Calculated properties

## MoFeP [Pnma]
r2SCAN results
average Mo Bader charge: 0.84 e
average Fe Bader charge: 0.09 e
average P Bader charge: -0.93 e

## Tm2NCl3 [C2/m, no. 12]
r2SCAN+rVV10 results
average Tm Bader charge: 2.03 e
average N Bader charge: -1.81 e
average Cl Bader charge: -0.75 e

## calcium manganese rhodium oxide (Ca2MnRhO6) [P21/m, no. 11]
r2SCAN+U results
average Ca Bader charge: 1.60 e
average Mn Bader charge: 1.98 e
average Rh Bader charge: 1.63 e
average O Bader charge: -1.13 e

## C2H12Cl4N6Zn [P-1, no. 2]
r2SCAN+rVV10 results
average Zn Bader charge: 1.15 e
average C Bader charge: 1.85 e
average N Bader charge: -1.31 e
average H Bader charge: 0.48 e
average Cl Bader charge: -0.70 e

## BiAlO3 [P4mm]
r2SCAN results
average Bi Bader charge: 1.96 e
average Al Bader charge: 2.58 e
average O Bader charge: -1.51 e

## yttrium niobium carbide (Y2NbC2) [C2/c, no. 15]
r2SCAN results
average Y Bader charge: 1.57 e
average Nb Bader charge: 1.01 e
average C Bader charge: -2.07 e

## rubidium mercury indium sulfide (RbHg2InS4) [I222, no. 23]
r2SCAN+rVV10 results
average Rb Bader charge: 0.83 e
average Hg Bader charge: 0.52 e
average In Bader charge: 1.33 e
average S Bader charge: -0.80 e

## potassium thulium scandium sulfide (K3TmSc2S6) [C2/m, no. 12]
r2SCAN results
average K Bader charge: 0.80 e
average Tm Bader charge: 1.98 e
average Sc Bader charge: 1.90 e
average S Bader charge: -1.37 e

## Y3CoRu2 [P4/mmm]
r2SCAN results
average Y Bader charge: 1.48 e
average Co Bader charge: -1.25 e
average Ru Bader charge: -1.59 e

## Ba-Pd-Au compound Ba8PdAu4 [R-3m, no. 166]
r2SCAN results
average Ba Bader charge: 0.94 e
average Pd Bader charge: -1.63 e
average Au Bader charge: -1.47 e

## C20H18O [P-1, no. 2]
r2SCAN+rVV10 results
average C Bader charge: 0.02 e
average H Bader charge: 0.04 e
average O Bader charge: -1.22 e

## Sc3GeN [Pm-3m]
r2SCAN results
average Sc Bader charge: 1.47 e
average Ge Bader charge: -2.33 e
average N Bader charge: -2.08 e

## Rb3Cd2Cl2F5 [I4/mmm]
r2SCAN results
average Rb Bader charge: 0.88 e
average Cd Bader charge: 1.43 e
average Cl Bader charge: -0.74 e
average F Bader charge: -0.81 e

## magnesium palladium silicide (MgPdSi2) [P21/m, no. 11]
r2SCAN results
average Mg Bader charge: 1.63 e
average Pd Bader charge: -1.38 e
average Si Bader charge: -0.12 e

## Zr-Pd compound Zr2Pd [I4/mcm, no. 140]
r2SCAN results
average Zr Bader charge: 0.82 e
average Pd Bader charge: -1.63 e

## lithium neptunium tin sulfide (Li3NpSn2S6) [C2/m, no. 12]
r2SCAN results
average Li Bader charge: 0.91 e
average Np Bader charge: 2.00 e
average Sn Bader charge: 1.20 e
average S Bader charge: -1.19 e